Computed values

formula, symmetry, system, method, remark, energy of substitution [eV]
Ge9Si5, "Cm, no. 8", "Al(Ge) defect (site 2 of 9), 1 of 27 replaced", DFT-LDA, doubtful: it includes the strain energy of another functional's geometry, 0.33
Ga3S4, "I41/amd, no. 141", "Cd(Ga) defect (4-fold site), 1 of 12 replaced", OFR2, doubtful: it includes the strain energy of another functional's geometry, -0.62